First-principles data

At the GGA-PBEsol level, SnW (#191) shows a ρ_ab (phonon-limited, 300 K) of 30.71 μΩ-cm, a phonon-limited resistivity along the c axis at room temperature of 15.15 μΩ-cm, an electron-phonon mass enhancement parameter λ of 0.488 and a mean free path l_e of conduction electrons at room temperature of 5.817 nm.
According to r²SCAN, AlBGa2P4 (#38) (uniaxial [010] strain of -1.5%) has an E_strain of 2.319 meV atom⁻¹ and a uniaxial stress σ (positive in tension) of -2.758 GPa.
At the r²SCAN level, GeSc2Te (#194) (uniaxial [11-20] strain of +2.4%) (remark: without LO-TO splitting) shows a maximum zone-center phonon frequency (no LO-TO splitting) of 267 cm^-1.
At the rVV10 level, Si4Ta3Te4Zr (#107) (under biaxial strain of +2.4% in the (001) plane) shows a density of states within about 0.4 eV of the Fermi energy of 0.405 states/eV per atom, an E_strain of 14.43 meV atom⁻¹ and a half-trace of the in-plane stress tensor (compression negative) of 4.158 GPa.
According to SevenNet-0 (machine-learned potential), AgBa2Cu3 (#8) has a maximum zone-centre phonon frequency ω_max of the modelled cell of 164.2 cm^-1 and an E_mix (ref. BaAg2 and BaCu2, both P6/mmm) of 16.56 meV atom⁻¹.
According to AM05, MgMnPt4Au2N2 (I4/mmm) (remark: not the ground state) has a computed band gap E_g of 0.00 eV.
At the vdW-DF-cx level, TiRuPtAl (P4mm) shows a density of states within about 0.2 eV of the Fermi energy of 0.467 states/eV per atom and an average band velocity magnitude at E_F of 3.172 10⁵ m/s.
At the WC level, MoNV (#156) (at the lattice parameters of TiVN) shows a computed band gap E_g of 0.00 eV.
According to PET-OMat-S (machine-learned potential), MnP-type nickel monosilicide (under biaxial strain of +3% in the (001) plane) has an E_strain of 15.18 meV atom⁻¹ and a half-trace of the in-plane stress tensor (compression negative) of 6.504 GPa.
According to SevenNet-l3i5 (machine-learned potential), C3SeZn3 (#187) (remark: without LO-TO splitting) has a maximum zone-center phonon frequency (no LO-TO splitting) of 1769 cm^-1.
At the r²SCAN level, TiAl2 (P63/mmc) (remark: doubtful: the average over energy may be far from the value at the Fermi level itself, and can even change the other way) shows a density of states within about 0.4 eV of the Fermi energy of 0.436 states/eV per atom.
According to mBEEF, Ba2OP2Sr2 (#139) has an average electron effective mass of 0.33 m0.
According to PET-OMat-S (machine-learned potential), KNa2As (Pmmn) has a Debye characteristic temperature from elastic data of 215.4 K.
At the r2SCAN+rVV10 level, GePt2 (#194) shows a V/N of 15.5 Å³ per atom.
At the OFR2 level, ordered Hf0.25Ti0.75C (#221) shows a density of states within about 0.2 eV of the Fermi energy of 0.140 states/eV per atom.
According to HSE, Pb3Se2SnTe2 (#42) has a computed band gap E_g of 0.40 eV.
At the mBEEF level, Mg3ZnO4 (P3m1) (+0.75% biaxial strain in the (0001) plane) shows an E_strain of 1.158 meV atom⁻¹ and a half-trace of the in-plane stress tensor (compression negative) of 1.943 GPa.
At the r²SCAN level, dhcp palladium shows an electrical resistivity at 300 K of 19.1 μΩ-cm. When Pd (Fm-3m) is measured, the resistivity is 11 μΩ cm (bulk value).
At the r²SCAN level, ZnPbHg2SeTe3 (Pmm2) (remark: doubtful: the gap is so narrow that the bands may be inverted) shows an average electron effective mass of 0.14 m0.
According to r2SCAN+D3(BJ), Ag4O3 (#141) has an E_form of -0.11 eV per atom.
At the DFT-LDA level, ordered GeS0.4Te0.6 (#8) shows a B_0 of 48 GPa.
According to r²SCAN, CuGeSb (#198) has an E_form of 0.23 eV per atom.
According to r²SCAN, As3Ga5N2 (#160) (P = 9 GPa) has a V/N of 16.5 Å³ per atom.
At the HSE12s+SOC level, Al5CuPt4 (#83) shows a computed band gap E_g of 0.00 eV.
At the HSE06+D3 level, Hf2Se6Sn (#164) (under biaxial strain of +1.5% in the (0001) plane) shows a lowest ω_opt(Γ) (< 0 if imaginary) of 13.98 cm^-1.
According to HSE, L21 Co2MnSn (uniaxial [110] strain of -1.5%) (remark: doubtful) has an E_strain of 1.963 meV atom⁻¹ and a uniaxial stress σ (positive in tension) of -2.859 GPa.
At the HSE level, TiSi4TaC6 (P3m1) (-1.2% biaxial strain in the (10-10) plane) (remark: doubtful: the average over energy may be far from the value at the Fermi level itself, and can even change the other way) shows a density of states within about 0.4 eV of the Fermi energy of 0.139 states/eV per atom.
According to r²SCAN, Ga2InSb3 (#20) has a lowest ω_opt(Γ) (< 0 if imaginary) of 44.82 cm^-1, an orientation-averaged phonon thermal conductivity at room temperature of 13.97 W/m·K and an average lattice thermal conductivity of the isotopically pure crystal at room temperature of 14.09 W/m·K.
At the HSE level, stannite-type Cu2GeTe4Zn (uniaxial [110] strain of -4.5%) shows a computed band gap E_g of 0.19 eV.
At the MACE-MPA-0 (machine-learned potential) level, ordered Mg0.75Hg0.25S (#215) shows a Voigt–Reuss–Hill shear modulus of 18.16 GPa, a Young's modulus E in the Hill approximation of 49.00 GPa, a C11 of 66.88 GPa, a C12 of 47.94 GPa, a C44 of 28.02 GPa and a Poisson's ratio (Voigt–Reuss–Hill average) of 0.349.
At the r2SCAN+SOC level, MgTa3 (#123) (at the lattice parameters of Ta3In) shows a density of states within about 0.2 eV of the Fermi energy of 0.803 states/eV per atom and an average band velocity magnitude at E_F of 3.543 10⁵ m/s.
According to r²SCAN, Ti2Ni3 (C2/m) (remark: without LO-TO splitting) has a maximum zone-center phonon frequency (no LO-TO splitting) of 305 cm^-1.